Calculated properties

the reaction Ni(tmeda)Cl2* → Ni(CH3N(CH2)CH2CH2N(CH3)CH3)Cl2* + H* on Al/Ni-terminated NiAl(110) (tmeda: tetramethylethylenediamine) was studied in r2SCAN+rVV10//rev-vdW-DF2 (remark: this method puts whole depositions too far uphill; may be bound too weakly, as this method favours another spin), where its reaction energy at infinite separation of the adsorbed species equals -0.24 eV.
An O atom (bonded to 4 In; 3.85 Å from the defect) at interstitial H (charge +1; as a hydroxyl; nearest metals In at 2.5 Å, In at 2.6 Å, In at 2.7 Å, In at 2.8 Å and In at 3.0 Å) in In₂O₃ in the amorphous phase was studied in r²SCAN (remark: not checked against measurements; a learned potential made the glass; without the cell's charged background, about 0.2 eV higher per unit of positive charge; with the core hole its sign may differ), where its ΔE_B(O 1s, initial state) with respect to the pristine-film O average equals 0.51 eV and its initial-state O 1s core-level binding energy shift relative to the same atom in the defect-free structure equals 0.15 eV.
Within r²SCAN, Al on Si's site next to P on Si's site in ZrSiO4 (I41/amd) (in its lowest form at each charge) (remark: the pair may not be bound; not checked against measurements) is found to have a lowest principal elastic dipole moment at charge -2 and E_F = E_v (positive sign: defect expands the lattice) of 11.0 eV, an intermediate principal component of the defect elastic dipole in charge state -2, Fermi energy at the valence-band maximum, positive for a defect that expands the host of 13.1 eV and a highest principal component of the elastic dipole tensor, P_max (charge state -2, Fermi level at the valence band maximum, positive for expansion of the host) of 27.8 eV.
An O atom (neighbours In at 2.09 Å (which has 5 O), In at 2.11 Å (6 O), In at 2.15 Å (6 O)) in amorphous oxide of In and Zn in the atomic ratio 5:1 (pristine structure from quench run 4, 1 eV line broadening, absolute energy scale set by the measured peak of ZnO) was studied in LAK with a full core hole on r2SCAN geometries (remark: such values missed their lab check; a learned potential made the glass), where its onset energy of the oxygen K-edge NEXAFS spectrum at the 0.25 Mb level equals 530.78 eV, its centre of gravity of the oxygen K-edge X-ray absorption spectrum over 528–548 eV equals 538.17 eV, its oxygen K-edge absorption peak energy (1st of 2 peaks) equals 533.3 eV and its E_peak (O K-edge XAS, 2nd of 2 peaks) equals 539.7 eV.
Within r2SCAN+rVV10, the etch step (*Si)2(*SiI)SiI + I2(g) → (*Si)2SiI2 + *SiI2 (I2 breaking the Si-Si dimer bond) on Si(100)-(2×1), with one I on each dimer atom (1.18 nm² cell) (remark: includes the strain of a crowded layer; other bonds change too) is found to have a ZPE correction to E_a (from the adsorbed state) of -0.02 eV and a ΔZPE of the transition state relative to the separated reactants of -0.02 eV.
Within r2SCAN+rVV10, P21/c Hf₀.₇₅Zr₀.₂₅O₂ with 3.12% of the cations replaced by Si (stress-free, Hf₂₃Zr₈SiO₆₄ SQS supercell, one configuration) is found to have a lattice angle β of 99.2 ° and a V/N_cation of 34.39 Å³.
A Be substitutional on Zn in ordered Mg₀.₂₅Zn₀.₇₅Se (P4̄3m, cubic) (chemically ordered alloy) was studied in HSE, where its only stable charge state equals 0.00 e.
Within DLPNO-CCSD(T)/CBS//B3LYP-D4 plus ωB97M-V/SMD solvation, the aqueous-phase hydrolysis of the Si-O linkage by water in the SiH₂(GeH₃)-OH cluster representing SiGe (alternative direct route with no adduct rather than the lowest route found, in neat water with 3 additional explicit waters) (remark: this method missed its lab check) is found to have an overall free-energy barrier ΔG‡ (25 °C, largest climb from the reactants or any earlier minimum) of 106.2 kJ/mol.
RuCp2 adsorbed on bare Pd(111) (coverage 0.95 per nm², intact) was studied in rev-vdW-DF2 (remark: the same calculation in r2SCAN+rVV10 missed its lab check; partly dissociated, with a bond stretched by over 18%), where its adsorption energy, defined as E(adsorbate/surface) − E(surface) − E(free adsorbate) equals -1.35 eV.
Within HSE, Sr on Al's site in In3AlAs4 (P-43m) (an ordered alloy) (remark: not checked against measurements) is found to have a zero-phonon energy for electron capture at a centre of charge 0 of 0.74 eV, a Franck–Condon shift for electron capture at charge 0 of 0.15 eV, a mean phonon energy E_ph for capture of an electron by the 0 charge state of 18 meV, a Huang–Rhys factor (lower bound) for electron capture in the 0 charge state of 8.2, a classical energy barrier to non-radiative electron capture by the defect in charge state 0 of 0.58 eV and a photoluminescence peak energy for radiative recombination of a conduction-band electron with the defect in charge state 0 of 0.59 eV.
the aqueous Ti(OH)₃-OTi(OH)₃ + H₂PO₄⁻ reaction (Ti–O cleavage, TiO₂ cluster model) (3 additional explicit water molecules, 1 M etchant, alternative to the lowest pathway found, incoming group binds to the metal first) was studied in ωB97M-V/SMD//B3LYP-D4 (remark: this method missed its lab check; the metal has fewer neighbors than in many solids, so may react far more easily than its film; the metal may hold too few waters; ωB97M-V's barriers on metals are below measured ones; forms with a further bridge, which can be much lower, were left out), where its overall free-energy barrier ΔG‡ (25 °C, largest climb from the reactants or any earlier minimum) equals 55.6 kJ/mol.
An O atom (bonded to 2 In and 1 Ga at 1.81 to 2.22 Å) in amorphous oxide of In and Ga in the atomic ratio 1:2 (pristine structure from quench run 6) was studied in r²SCAN (remark: such values missed their lab check; a learned potential made the glass), where its ¹⁷O quadrupole coupling constant (C_Q) equals 5.56 MHz and its quadrupole asymmetry parameter η equals 0.21.
cubic rocksalt (B1) GaN with beryllium and hafnium substituting 4.17% and 4.17% of the cations, respectively (stress-free, Ga₄₄Be₂Hf₂N₄₈ SQS supercell, one configuration) was studied in GGA-PBEsol (remark: not checked against measurements), where its cell parameter a equals 4.239 Å.
WCl₅ on clean Ta(110) (molecularly adsorbed at 0.81 per nm²) was studied in rev-vdW-DF2 (remark: the same calculation in r2SCAN+rVV10 missed its lab check; at best metastable, as a reacted form is lower in r2SCAN+rVV10), where its adsorption energy, defined as E(adsorbate/surface) − E(surface) − E(free adsorbate) equals -6.95 eV.
Within optB88-vdW on rev-vdW-DF2 geometries, an ordered monolayer of the sulfonic acid C18H38O3S (R-SO3H → RSO3* + ½ H2, R = octadecyl) on bare W(110) (4.72 molecules per nm², 1 per cell) (remark: not checked against measurements) is found to have a monolayer formation energy per molecule from the uncoated substrate and the vapor (negative values favorable) of -4.69 eV.
Within r2SCAN+rVV10, the band of the rock of CH3 bonded to C (the 3rd highest in wavenumber of 5 such; one mode per cell) at the reacting site after the step O-HfCl3* + tBuOH → O-HfCl2(OtBu)* + HCl (earlier: HfCl4 binds at O-H and loses Cl as HCl) on α-cristobalite SiO2(101) with 4.9 single silanols per nm² (1.6 nm² cell) (remark: not checked against measurements; the product may have lower forms) is found to have an out-of-plane IR intensity per cell of 8.9 km/mol.